compound & symmetry & system & expt. & theory & theoretical band gap [eV] \\
\hline
Ti$_4$N$_2$PSe & P$\bar{6}$m2, no. 187 & - & - & HSE06 & 0.00 \\
Pb$_2$CdSnTe$_4$ & R3m, no. 160 & -1% [0001] uniaxial strain & - & r²SCAN & 0.39 \\
BaPtAu$_4$ & Cmmm, no. 65 & at a pressure of 2 GPa & - & HISS & 0.00 \\
MgAgAs-type TiPtGe & - & - & - & HSE06 & 1.63 \\
Hf$_3$SSe$_2$Te$_3$ & P3m1, no. 156 & (0001) biaxial strain, ε = -4.5% & - & r2SCAN+D3(BJ) & 0.00 \\
Mg4Bi2AsPO12 & Amm2 & at 6 GPa & - & SOGGA & 3.62 \\
Al$_5$N$_2$P$_2$As & R3m, no. 160 & -3% [1$\bar{1}$00] uniaxial strain & - & r²SCAN & 0.00 \\
HfIrAuSn & I-4m2 & - & - & SCAN+rVV10 & 0.00 \\
Nb$_{11}$Os & Immm, no. 71 & at a pressure of 12 GPa & - & r2SCAN+SOC & 0.00 \\
BaY & P$\bar{6}$m2, no. 187 & - & - & GAM & 0.00 \\
Li$_2$HgSe & Fm$\bar{3}$m, no. 225 & - & - & HSE06 & 0.19 \\
MnTe & I$\bar{4}$m2, no. 119 & - & MnTe (NiAs type, P63/mmc): optical gap 1.3 eV (bulk, p-d transition) & LAK & 2.27 \\
BaGaAs & P3m1, no. 156 & - & - & HSE12s & 0.46 \\
Li$_2$ZnThTe$_4$ & P2/m, no. 10 & - & - & PBEsol & 0.36 \\
Ga$_5$B$_3$As$_8$ & R3m, no. 160 & - & - & HSE06 & 0.87 \\
Sr$_2$ZnO$_2$Br$_2$ & C2/m, no. 12 & +1% biaxial (100) strain at constant perpendicular cell length & - & AM05 & 3.57 \\